{"formula": "iron(111)", "sg": "Fm-3m, no. 225", "case": "5.9 Å thick", "xc": "PBE", "remark": "doubtful: it includes the strain energy of another functional's geometry", "γ_surf [J m-2]": 2.65, "measured": "Fe (phase not stated): mean surface energy = 1.95 J/m² (solid-vapor surface)"}
{"formula": "Na3BiSe4", "sg": "I-43m", "case": "neutral Bi vacancy, 32-atom cell", "xc": "r2SCAN", "average outward relaxation of the first-neighbor shell around the defect [Å]": -0.822, "largest displacement of a host atom [Å]": 2.347}